Simulation summary

PBEsol run on γ-Si3N4 [Fd-3m] finished: static dielectric constant = 12.6; vs experimental value: Si3N4 (amorphous): static permittivity 7 (low-frequency)
r2SCAN run on ordered LiI0.5Br0.5 [I-42d] finished: static dielectric constant = 4.9
r2SCAN run on MgGa2SiN4 [I-42m], at 3 GPa finished: static dielectric constant = 8.8
PBEsol run on Rb2Li2ThO4 [C2/m] finished: static dielectric constant = 10.9
r2SCAN run on ilmenite CdSnO3 [R-3], +1.5% uniaxial strain along [11-20] finished: static dielectric constant = 11.8
PBEsol run on TiRhAs [F-43m] finished: static dielectric constant = 26.3
r2SCAN run on Mg2SbAsO6 [Cmcm] finished: static dielectric constant = 13.9
r2SCAN run on 2H-YCuO2 [P63/mmc], +1% biaxial strain in the (0001) plane, other dimensions held finished: static dielectric constant = 10.8
PBEsol run on ordered AgAlTe0.5Se1.5 [C2] (remark: doubtful) finished: static dielectric constant = 10.1
r2SCAN run on ordered Ba0.5Ca0.5Se0.5S0.5 [P1] finished: static dielectric constant = 12.4
r2SCAN+D3(BJ) run on Li2PtO3 [C2/m], at 15 GPa finished: static dielectric constant = 11.3
PBEsol run on NaMgBN2 [I-4m2], -1.5% uniaxial strain along [001] finished: static dielectric constant = 6.0
PBEsol run on Li5HF4 [R-3m] finished: static dielectric constant = 9.9
PBEsol run on InGa6P7 [Imm2], +1.6% biaxial strain in the (001) plane finished: static dielectric constant = 13.3
r2SCAN run on SrTlO6I [P312] finished: static dielectric constant = 11.1
PBEsol run on AuAlSeS [P-1] (remark: doubtful) finished: static dielectric constant = 14.1
PBEsol run on ordered Cs1.5Rb0.5CuP [Pm] (remark: doubtful) finished: static dielectric constant = 13.9
r2SCAN+D3(BJ) run on cotunnite-type ZrO2 [Pnma] finished: static dielectric constant = 26.7; vs experimental value: ZrO2 (phase not stated): static permittivity 25 (approximate value)
PBEsol run on Ba2SrTi3O9 [P3m1] finished: static dielectric constant = 92.8
r2SCAN run on B1 MgO, +1.5% shear strain between [001] and [110] finished: static dielectric constant = 9.8; vs experimental value: unstrained MgO (rocksalt, Fm-3m): static permittivity 9.83 (300 K)
PBEsol run on Cs2GeF2Cl4 [I4/mmm], at 1 GPa finished: static dielectric constant = 6.0
r2SCAN run on Ca5B3O9F [Cm] finished: static dielectric constant = 10.5
r2SCAN run on K2LiScI2Br4 [I4/m], +0.75% biaxial strain in the (110) plane finished: static dielectric constant = 13.3
r2SCAN run on RbIF2 [C2/m] finished: static dielectric constant = 5.1